{"formula": "Na₃Li₃Cl₄Br₂", "sg": "No. 12", "xc": "PBEsol", "remark": "doubtful: the cell and its end members may not have kept one structure", "energy of mixing from Li3Cl2Br and Na3Cl2Br in the Immm structure [meV/atom]": 18.60}